{"compound": "O3-NaRhO2", "space_group": "R-3m", "method": "PET-OMAD-S (machine-learned potential)", "elastic constant C44 [GPa]": 59.31, "Poisson's ratio (Hill)": 0.270, "speed of sound (longitudinal, polycrystalline) [km s⁻¹]": 5.925, "polycrystalline transverse sound velocity [km s⁻¹]": 3.326, "elastic Debye temperature θD [K]": 499.4}
{"compound": "β-strontium dibromide", "method": "DFT-PBEsol", "B0 [GPa]": 32}
{"compound": "InMgBi", "space_group": "P4/nmm", "method": "DFT-PBEsol", "lowest q = 0 optical phonon frequency ν_opt (minus sign if imaginary) [1/cm]": 40.64}
{"compound": "cubic strontium difluoride", "system": "+0.75% biaxial strain in the (110) plane", "method": "HSE06@PBE", "theoretical min. direct gap [eV]": 9.123}